First-principles data

gas-phase dissociation SnCpCl3⁻ → SnCl3 + Cp⁻
functional: ωB97M-V//ωB97X-D3(BJ)
remark: not checked against measurements
ΔE of dissociation at 0 K: 2.43 eV

the gas-phase dissociation IrCp(PF3)⁻ → IrCp + PF3⁻
functional: ωB97M-V//ωB97X-D3(BJ)
remark: not checked against measurements
ΔE of dissociation at 0 K: 4.87 eV

gas-phase dissociation MgCl(OMe)⁻ → MgCl + OCH3⁻
functional: ωB97M-V//ωB97X-D3(BJ)
remark: not checked against measurements
ΔE of dissociation at 0 K: 3.15 eV

gas-phase dissociation AlF3(C2H4)⁻ (rearranged) → AlF2(C2H4) + F⁻
functional: ωB97M-V//ωB97X-D3(BJ)
remark: not checked against measurements
ΔE of dissociation at 0 K: 4.25 eV

the gas-phase dissociation W(CO)4(NCMe)⁺ → W(CO)3(NCMe)⁺ + CO, NCMe: acetonitrile
functional: ωB97M-V//ωB97X-D3(BJ)
remark: not checked against measurements; far from the other functionals
ΔE of dissociation at 0 K: 1.58 eV

NH2⁻ loss from IrCl2(NH2)⁻ to form IrCl2 in the gas phase
functional: ωB97M-V//ωB97X-D3(BJ)
remark: not checked against measurements
ΔE of dissociation at 0 K: 4.35 eV

gas-phase dissociation Te(tBu)2⁻ (in loosely held pieces) → Te(tBu)⁻ + tBu
functional: ωB97M-V//ωB97X-D3(BJ)
remark: not checked against measurements
ΔE of dissociation at 0 K: 0.23 eV

the gas-phase dissociation Te(CF3)Cl⁻ → TeCl⁻ + CF3
functional: ωB97M-V//ωB97X-D3(BJ)
remark: not checked against measurements
ΔE of dissociation at 0 K: 1.83 eV